Calculated properties

ωB97M-V//r²SCAN+rVV10 gives the reaction O-H* + O-ZnEt* → (O)2Zn* + C2H6 (later ligand exchange; following O-H* + ZnEt2 → O-ZnEt* + C2H6; the grafted Zn is bonded to two O of the surface) on amorphous InGaZnO$_4$ surface with an OH density of 6.9 nm⁻² (lateral cell area of 1.16 nm²) (remark: r2SCAN+rVV10 missed its lab check on barriers; a higher saddle may lie on the way; may be largely strain; one patch of a glass that a learned potential made) an E$_{act}$ of 1.92 eV and an energy barrier of the reverse surface reaction, from adsorbed products of 1.02 eV.

HSE06 (relaxed in HSE06) + transition-state theory with r²SCAN prefactors predicts that an O vacancy in amorphous In-Ga-Zn oxide (In:Ga:Zn = 2:1:1) (mean over samples) (remark: a learned potential made the glass; not checked against measurements) has an activation energy for defect diffusion (charge +2, 100–400 °C) of 1.27 eV.

r2SCAN meta-GGA predicts that a carbon-on-silicon antisite adjacent to interstitial carbon (C$_{\mathrm{Si}}$–C$_{\mathrm{i}}$) in 4H-SiC (4H polytype, charge -1, Cs symmetry, local vibrational mode: the 2nd highest of 2) has a fraction of the mode's kinetic energy on the other of the two defect C atoms of 0.53, a modal kinetic energy fraction (one C at 1.51 Å from the defect C) of 0.34, a modal kinetic energy fraction (one C at 1.54 Å from the defect C) of 0.07, a KE(C)/KE(mode) for one of the defect's two C atoms of 0.03 and a vibration angle from the c-axis for the other defect C atom of 18 °.

rev-vdW-DF2 gives a layer of adsorbed CO on N-terminated ε-TaN(10-11) (lateral cell area: 1.12 nm²) (remark: at best metastable in rev-vdW-DF2; lies above a mixture of thinner and denser layers in rev-vdW-DF2) a WF at 11.6 per nm² of 6.08 eV, an average Bader charge per adsorbate at a coverage of 11.6 nm⁻² of -0.24 e, a WF at 12.5 per nm² of 6.01 eV and an average Bader charge per adsorbate at a coverage of 12.5 nm⁻² of -0.28 e.

r2SCAN meta-GGA gives TiN [Fm-3m, #225] (strained along the (111) plane normal, no lateral cell relaxation) a Cauchy stress at 1.2% tensile strain of 6.38 GPa, a Cauchy stress at 3% tensile strain of 15.4 GPa, a Cauchy stress at 6% tensile strain of 29.0 GPa, a Cauchy stress at 9% tensile strain of 41.1 GPa and a Cauchy stress at 12% tensile strain of 51.8 GPa.

PBEsol + dilute-defect thermodynamics gives Al8Mo3 [C2/m] (0.2 at.% excess Mo, cell with β = 101°) (remark: the same calculation in r2SCAN missed its lab check on diffusion in compounds; a lower path may exist) an E$_a$,eff(V_Mo, ∥b, 300 °C), formation + migration of 6.53 eV, a total effective activation energy Q$_b$ for diffusion parallel to the b axis by the Al antisite/vacancy defect pair at 300 °C, sum of formation and migration terms of 10.07 eV, a total effective activation energy Q$_b$ for diffusion parallel to the b axis by the Mo antisite/vacancy defect pair at 300 °C, sum of formation and migration terms of 2.26 eV, an effective activation energy for divacancy-mediated diffusion along the b axis at 300 °C (formation + migration) of 6.88 eV and a sum of effective formation and migration energies for Mo interstitial diffusion along b at 300 °C of 4.87 eV.

transition-state theory on rev-vdW-DF2 with r²SCAN+rVV10's prefactor predicts that an adsorbed F monomer on clean NiSi(010) (Miller indices referred to the Pnma cell with shortest edge b) (remark: the same calculation in r2SCAN+rVV10 missed its lab check on barriers; probably depends on the cell's size; the thin slab distorts; the surface is metastable, as it has a lower form) has a rate constant k$_{hop}$(25 °C) per path, second easiest direction of 2.5e-21 s⁻¹, a rate constant k$_{hop}$(100 °C) per path, second easiest direction of 1.3e-14 s⁻¹, a rate constant k$_{hop}$(250 °C) per path, second easiest direction of 6.1e-07 s⁻¹ and a rate constant k$_{hop}$(400 °C) per path, second easiest direction of 0.011 s⁻¹.

B3LYP-D4/C-PCM gives Si(OH)F$_2$-OSi(OH)$_3$(aq) (initial state, bond at the dash not yet attacked) an internuclear distance of the scissile Si–O bond to the leaving group of 1.592 Å.

ωB97M-V//r²SCAN+rVV10 predicts that the reaction O-H* + HfCl4 → O-HfCl3* + HCl at a full inhibitor layer of butyl(dimethylamino)dimethylsilane (bound by SiMe2(nBu)(NMe2) + H* → SiC6H15* + C2H7N; 2.1 per nm²) on amorphous SiO2 with 4.1 OH per nm² (1.45 nm² cell) (remark: not checked against measurements; one patch of a glass that a learned potential made; the separated products may be too high; the slab has a lower form) has a reaction energy from the separated reactants to the separated products of -0.07 eV.

r²SCAN+rVV10//rev-vdW-DF2 predicts that the reaction Ru(chd)(CO)3* → Ru(cyclo[CH2CHCHCHCHCH])(CO)3* + H* on Ru(0001) precovered with 7.5 NH per nm² (1.59 nm² cell, chd: 1,3-cyclohexadiene) (remark: the same calculation in rev-vdW-DF2 missed its lab check on clean surfaces' barriers; a lower path, on which other bonds change too, may exist) has an activation energy from the adsorbed reactant of 1.58 eV, a transition-state energy relative to the gas-phase reactant of -2.02 eV and a ΔE$_a$,app (covered − clean), with gas-phase reference states of 1.86 eV.

r²SCAN+rVV10 predicts that a shorted capacitor of tetragonal (P4mm) BaTiO3 (001) between Pt(001) electrodes (13 cation planes thick, ending in BaO, fcc Pt strained to fit the film, abrupt single-domain model, planes counted from the interface that the polarization points away from) (remark: not checked against measurements) has a cation–anion polar displacement along the film normal in cation plane 7 of 0.15 Å, a cation–anion polar displacement along the film normal in cation plane 8 of 0.16 Å, a cation–anion polar displacement along the film normal in cation plane 9 of 0.16 Å, a cation–anion polar displacement along the film normal in cation plane 10 of 0.16 Å, a cation–anion polar displacement along the film normal in cation plane 11 of 0.16 Å and a cation–anion polar displacement along the film normal in cation plane 12 of 0.15 Å.

ωB97M-V//ωB97X-D3(BJ) gives the gas-phase dissociative ionization e⁻ + SH(NEtMe) → SH⁺ + NEtMe + 2 e⁻ (remark: not checked against measurements) a thermodynamic threshold energy at 0 K of 12.90 eV.